DFT results

r²SCAN+rVV10 predicts that the band of the symmetric P-H stretch of PH2 bonded to Si (one mode per cell) at the reacting site after the step PH3(g) → PH2* + H* (at two neighbouring top atoms (bare Si and bare Si)) on otherwise H-covered Si(111) (1.2 nm² cell) (remark: not checked against measurements; this method's intensities are noisy on Si and Ge, and weak ones by twofold or more; the product may have lower forms) has an IR intensity per cell from the dynamic dipole normal to the surface of 2.3 km/mol.